DFT results

- YRuGa3 (Pm-3m): r²SCAN, from the optical spectrum free-carrier plasma frequency ωp 3.43 eV
- Cu2Al3 (P-3m1): r²SCAN, from the optical spectrum free-carrier plasma frequency ωp 6.20 eV